Calculated properties

GGA-PBEsol predicts that aluminum antimonide (+3% biaxial strain parallel to (111)) has a hole effective mass mh* harmonically averaged over directions of 0.159 m0, an elastic strain energy of 17.83 meV per atom and a mean biaxial stress (tension positive) of 3.141 GPa. In experiments on unstrained AlSb (F-43m), the hole mass is 0.4 m_e. PET-OMAD-S+D3(BJ) (machine-learned potential) predicts that CdSnS2 (R3m) has an elastic stiffness coefficient c44 of 12.97 GPa and a Poisson's ratio (Voigt–Reuss–Hill average) of 0.344. r2SCAN meta-GGA predicts that CsMnVF₆ (Imma) has a magnetic moment per atom of 0.0 μB/atom. revTPSS predicts that BaMg2Al2 (Cm) (remark: doubtful: it includes the strain energy of another functional's geometry) has an E_f of -0.1 eV per atom.